r2SCAN predicts that TiVB$_2$ (Amm2) (3 + 3 superlattice) has a Ti–neighbour distance averaged over the 7 closest atoms of 2.331 Å.